compound, symmetry, method, result
SnTa4C2As, P-6m2, r²SCAN, DOS within ~0.2 eV of E_F 0.376 states/eV per atom; Hill shear modulus 98.58 GPa; E_Hill 254.4 GPa; second-order elastic constant C11 304.0 GPa; second-order elastic constant C12 121.5 GPa; second-order elastic constant C13 165.7 GPa
ordered W0.625Mo0.375, P4/mmm, HSEsol, Hill shear modulus 164.4 GPa; E_Hill 423.1 GPa; second-order elastic constant C11 599.5 GPa; second-order elastic constant C12 191.9 GPa; second-order elastic constant C13 198.7 GPa; second-order elastic constant C33 595.1 GPa